Simulation summary

ZrTiPd2Cu2In2 [P-4m2] by AM05 => density of states within about 0.2 eV of the Fermi level 0.461 states/eV per atom
CZnZr3 [#221] by DFT (LDA) => density of states within about 0.2 eV of the Fermi level 0.502 states/eV per atom
ordered Hf0.5Ti1.5CN [#123] by DFT-r2SCAN => density of states within about 0.2 eV of the Fermi level 0.306 states/eV per atom
Cd2SnSiAs4 [I-42m] by BEEF-vdW => density of states within about 0.2 eV of the Fermi level 0.153 states/eV per atom
AgAuS2 [C2/m], -1% uniaxial strain along [100] by LDA (VWN) => density of states within about 0.2 eV of the Fermi level 0.135 states/eV per atom
Ba2IrO4 [#139], +1% biaxial strain in the (110) plane, other dimensions held by DFT-r2SCAN => density of states within about 0.2 eV of the Fermi level 0.520 states/eV per atom, energy relative to the unstrained cell 2.618 meV/atom, mean in-plane stress, positive in tension 2.624 GPa
AuNi4Sc [#216], +3.6% uniaxial strain along [111] by DFT-HSE06 => density of states within about 0.2 eV of the Fermi level 0.452 states/eV per atom, energy relative to the unstrained cell 11.11 meV/atom, uniaxial stress, positive in tension 7.500 GPa
Zr5Li [P4/mmm] by HISS => density of states within about 0.2 eV of the Fermi level 0.860 states/eV per atom
Al5Ir2Rh3 [#123] by DFT-HSE06 => density of states within about 0.2 eV of the Fermi level 0.171 states/eV per atom
N2TiW [#141] by DFT-PBEsol => density of states within about 0.2 eV of the Fermi level 0.532 states/eV per atom
Al2Br4HgPb [#12] by BEEF-vdW => density of states within about 0.2 eV of the Fermi level 0.174 states/eV per atom
Al4Ni2TaTi [#25], -3% uniaxial strain along [001] by DFT-PBEsol => density of states within about 0.2 eV of the Fermi level 0.812 states/eV per atom, energy relative to the unstrained cell 7.882 meV/atom, uniaxial stress, positive in tension -5.368 GPa